First-principles data

HSE06 predicts that a Sn-for-Hf substitution adjacent to a Nb-for-Hf substitution (SnHf–NbHf) in monoclinic HfO2 (charge -2, spin 1/2, about C1 symmetry, nucleus: Hf with 7 O at 2.04 to 2.25 Å, 3.54 Å from the atom with the most spin) (remark: hardly checked against measurements for such a metal; the isotropic part lacks core polarization) has a ¹⁷⁷Hf Fermi contact hyperfine interaction of 6.26 MHz and an axial part (A∥ − A_iso)/2 of the ¹⁷⁷Hf hyperfine tensor of 0.30 MHz.